Task: estimate the r2SCAN result for Rb$_{2}$Mn$_{3}$S$_{4}$ (space group Cm).
Answer: heat of formation -1.28 eV per atom

Q: What does PBE give for Zr$_{2}$SBr$_{2}$ (space group R-3m)?
A: The density is 4.80 g/cc, the energy above the convex hull of competing phases is 67 meV per atom, the cohesive energy E$_{c}$ is 5.03 eV per atom and the density of states at the Fermi energy is 0.33 per eV per atom.

Task: estimate the r2SCAN+rVV10 result for KNaCoO$_{3}$ (space group Cc).
Answer: density 2.97 g/cc, energy above the convex hull of competing phases 50 meV per atom and cohesive energy E$_{c}$ 4.07 eV per atom

Q: What does r2SCAN+rVV10 give for Cu$_{2}$TlSb$_{2}$ (space group I4/mmm)?
A: The magnetic moment per atom is 0.00 μB/atom.